Q: What does HSE06 give for regular Hf-O bond near the a-HfO2/a-InGa3Zn2O8 interface (3.0 Å into the amorphous HfO2 from interface 1, total charge 0, reaction: Hf-O + H2O → Hf-OH + H-O) (remark: one path at one site in one model; an end point may not be fully relaxed; may include a change elsewhere in the stack; the path dips below its start; the reactants have a lower arrangement; the products have a lower arrangement; not checked against measurements)?
A: The ΔE = E_final − E_initial is 0.31 eV.

Q: What does harmonic transition-state theory on RPBE//rev-vdW-DF2 give for SiCl2F2(ads) → SiClF2(ads) + Cl(ads) on Si-terminated TaSi2(10-12) (remark: the reactant is unbound in this method, so this means little)?
A: The log₁₀ of the forward rate constant k_f (s⁻¹) at 200 °C is 2.3, the log₁₀ of the forward rate constant k_f (s⁻¹) at 300 °C is 4.0 and the log₁₀ of the forward rate constant k_f (s⁻¹) at 400 °C is 5.2.

Task: estimate the r²SCAN+rVV10 result for the reaction O-H* + SiH2I2 → O-SiHI2* + H2 (first ligand exchange) on α-cristobalite SiO2(101) with 4.9 single silanols per nm² (1.63 nm² cell) (remark: not checked against measurements).
Answer: initial-state adsorption energy ΔE_ads (negative if energetically favourable) -0.53 eV, energy of reaction ΔE_r (reactants and products both separated) -1.25 eV, ΔE_rxn from separated reactants to products still adsorbed on the surface -1.30 eV and energy of desorption of the volatile reaction product 0.05 eV

Q: What does ωB97M-V//ωB97X-D3(BJ) give for the gas-phase dissociation isoprene⁺ → CH2CHCCH2 + CH3⁺ (parent molecule: 2-methyl-1,3-butadiene) (remark: not checked against measurements)?
A: The reaction energy for dissociation at 0 K is 5.00 eV.